Rh2As2SeS [P21] / DFT (PBEsol) / shear modulus (Hill average): 94.04 GPa / Young's modulus (Hill average): 235.5 GPa / highest zone-centre vibration of the computed cell: 355.6 cm⁻¹ / energy of mixing from RhAsS and RhAsSe in the P213 structure: 12.56 meV/atom / Poisson's ratio (Hill average): 0.252 / longitudinal speed of sound in a polycrystal: 6.042 km/s
NaCuC2 [P4/mmm, tetragonal] / DFT (PBEsol) / shear modulus (Hill average): 22.89 GPa / Young's modulus (Hill average): 58.95 GPa / elastic constant C11: 42.84 GPa / elastic constant C12: 14.55 GPa / elastic constant C13: 3.32 GPa
ZrSiC2 [Cm, monoclinic] / DFT (PBEsol) / shear modulus (Hill average): 61.83 GPa / Young's modulus (Hill average): 166.3 GPa / Poisson's ratio (Hill average): 0.345 / longitudinal speed of sound in a polycrystal: 7.291 km/s / transverse speed of sound in a polycrystal: 3.549 km/s / elastic Debye temperature: 516.8 K
Nb2IrRh [P4/mmm] / SevenNet-0 (machine-learned potential) / shear modulus (Hill average): 45.94 GPa / Young's modulus (Hill average): 129.5 GPa / elastic constant C11: 277.2 GPa / elastic constant C12: 194.8 GPa / elastic constant C13: 223.0 GPa / elastic constant C33: 333.6 GPa